Computed values

With GGA-PBEsol, we obtain for LiSbS₂ [No. 15] ((100)-plane biaxial strain: +0.5%) a d_max from Li to its first coordination shell of 2.741 angstrom and a relative change in the (100) interplanar spacing of -0.278 %.
With GGA-PBE, we obtain for Li3SbNi2O6 [C2/c] (-0.75% biaxial strain in the (100) plane) a d_max from Li to its first coordination shell of 2.279 angstrom and a relative change in the (100) interplanar spacing of 0.412 %.
Calculations on LiH₂OCl [No. 63] with GGA-PBE yield a d_max from Li to its first coordination shell of 2.064 angstrom.
Calculations on zabuyelite (Li₂CO₃) ((100)-plane biaxial strain: -0.75%) with GGA-PBE yield a d_max from Li to its first coordination shell of 2.031 angstrom and a relative change in the (100) interplanar spacing of 0.510 %.
Calculations on LiCoF4 [P21/c] (+1% uniaxial strain along [100]) with GGA-PBE (remark: not the ground state) yield a d_max from Li to its first coordination shell of 2.095 angstrom and an average strain perpendicular to the loading direction of -0.280 %.
Calculations on ordered Rb₀.₅Li₀.₅F [No. 15] (ε_[100] = +0.8%, uniaxial) with GGA-PBEsol yield a d_max from Li to its first coordination shell of 1.880 angstrom and an average strain perpendicular to the loading direction of -0.212 %.
Calculations on Li6CoMnN4 [I222] (-0.75% biaxial strain in the (001) plane) with GGA-PBEsol (remark: doubtful) yield a d_max from Li to its first coordination shell of 2.451 angstrom and a relative change in the (001) interplanar spacing of 0.132 %.
Calculations on Cs4LiAgV2O8 [Cm] (+3% uniaxial strain along [100]) with GGA-PBEsol yield a d_max from Li to its first coordination shell of 2.056 angstrom and an average strain perpendicular to the loading direction of -0.909 %.
Calculations on LiInSeTe [No. 24] ((001)-plane biaxial strain: +1.5%) with GGA-PBE yield a d_max from Li to its first coordination shell of 2.790 angstrom and a relative change in the (001) interplanar spacing of -1.753 %.
With GGA-PBE, we obtain for LiMnO₂ [No. 2] ((001)-plane biaxial strain: -1.5%) a d_max from Li to its first coordination shell of 2.292 angstrom and a relative change in the (001) interplanar spacing of 0.672 %.
Calculations on Li₂ScTaS₄ [No. 10] (ε_[010] = -1.5%, uniaxial) with GGA-PBE yield a d_max from Li to its first coordination shell of 2.649 angstrom and an average strain perpendicular to the loading direction of 0.313 %.
Calculations on Li2P3 [C2/m] (at 3 GPa) with PBE+D3(BJ) yield a d_max from Li to its first coordination shell of 2.475 angstrom and a volume change of -5.869 %.